Simulation summary

We ran r²SCAN on ordered Si0.5Ge0.5 (space group P3m1, no. 156) and found that its shear modulus (VRH average) is 63.36 GPa, its Young's modulus E in the Hill approximation is 152.1 GPa, its elastic stiffness constant C11 is 177.4 GPa, its elastic stiffness constant C12 is 46.00 GPa and its elastic stiffness constant C13 is 29.67 GPa.

When Be2Zn5S7 (space group R3m, no. 160) (biaxially strained by +2% in the (0001) plane) is calculated with GGA-PBEsol, the hole conductivity effective mass (directional harmonic mean) is 0.526 m₀, the strain-induced change in total energy is 6.734 meV/atom and the average in-plane stress (tensile positive) is 3.110 GPa.

When Pb2HgSnS4 (space group R-3m, no. 166) is calculated with HSE06, the formation energy per atom is -0.37 eV atom⁻¹.

We ran EAM (force field) on CoCu (space group Pm-3m, no. 221) and found that its elastic stiffness constant C11 is 116.6 GPa, its elastic stiffness constant C12 is 131.9 GPa and its elastic stiffness constant C44 is 102.8 GPa.

We ran PET-OMat-S (machine-learned potential) on Fe4CoPdAu2 (space group I4/mmm, no. 139) (remark: without LO-TO splitting) and found that its top zone-centre optical mode is 224 1/cm.

We ran GGA-PBEsol on Pd4In3Sn2Sb (space group P3m1, no. 156) and found that its formation energy per atom is -0.43 eV atom⁻¹.

We ran GGA-PBEsol on A-site-ordered perovskite YV4Cu3O12 and found that its near-Fermi-level density of states (DOS, window half-width ≈ 0.4 eV) is 0.385 states/eV per atom, its degree of spin polarisation around EF is 15.11 % and its largest on-site spin moment is 0.187 μ_B.

We ran rVV10 on C10H6As4S4 (space group Fmmm, no. 69) and found that its formation energy per atom is 0.19 eV atom⁻¹.

We ran B3LYP on ScPbIO6 (space group P312) (on the lattice of GaPbIO6) and found that its computed direct band gap is 3.728 eV.

We ran rev-vdW-DF2 on GePbC2 (space group P3m1) (at 2 GPa) and found that its near-Fermi-level density of states (DOS, window half-width ≈ 0.4 eV) is 0.127 states/eV per atom.

We ran rMS-RPBEl on Pt2Al3 (space group P-3m1, no. 164) (uniaxially strained by +1.2% along [0001]) and found that its average volume per atom is 16.1 Å³ per atom.

When Ni2Se3 (space group Cmcm) is calculated with B3PW91, the computed direct band gap is 1.750 eV and the median photon energy of the optical transitions is 3.765 eV.

We ran GGA-PBEsol on BaSb4O6 (space group P4/mmm, no. 123) and found that its average volume per atom is 15.8 Å³ per atom.

We ran r²SCAN on strontium iron niobate (space group Fm-3m, no. 225) and found that its magnetic moment is 0.50 Bohr magnetons per atom.

We ran OFR2 on Ti4FeAu (space group P4/mmm, no. 123) and found that its near-Fermi-level density of states (DOS, window half-width ≈ 0.2 eV) is 0.589 states/eV per atom.

When CuFeSb (space group P4/nmm, no. 129) is calculated with PET-OMat-S (machine-learned potential), the elastic stiffness constant C44 is 47.37 GPa, the Poisson's ratio (Voigt–Reuss–Hill average) is 0.298, the longitudinal wave speed cL in a polycrystal is 4.233 km s⁻¹, the transverse sound velocity vt of the polycrystalline aggregate is 2.271 km s⁻¹ and the θD^el is 299.8 K.

We ran HSE06+D3 on Ga7AlTe3Se5 (space group P3m1, no. 156) (at 4 gigapascals) and found that its relative volume change is -11.03 %.

When LaH2Cl (space group R-3m, no. 166) is calculated with r2SCAN+D3(BJ), the B0 is 36 GPa.

When copper(I) dicyanamide (space group Cmcm, no. 63) is calculated with HSE06+D3, the electron effective mass is 0.45 m₀.

When VRuCoIn (space group P4mm, no. 99) is calculated with GGA-PBEsol (remark: without LO-TO splitting), the top zone-centre optical mode is 271 1/cm.

We ran BEEF-vdW on SrPdO3 (space group P63/mmc, no. 194) and found that its lowest optical phonon frequency at Γ (imaginary shown as negative) is -67.94 1/cm.

When MgHgSn2Sb4 (space group I-4) is calculated with PET-OMAD-S (machine-learned potential), the elastic stiffness constant C44 is 25.25 GPa, the Poisson's ratio (Voigt–Reuss–Hill average) is 0.306, the longitudinal wave speed cL in a polycrystal is 3.445 km s⁻¹, the transverse sound velocity vt of the polycrystalline aggregate is 1.820 km s⁻¹ and the θD^el is 186.6 K.

When AlPTe2Se2 (space group P1) is calculated with HSE06, the computed band gap is 1.42 eV.

We ran HSE03+SOC on Sb3S2 (space group I4/mmm, no. 139) and found that its near-Fermi-level density of states (DOS, window half-width ≈ 0.2 eV) is 0.412 states/eV per atom.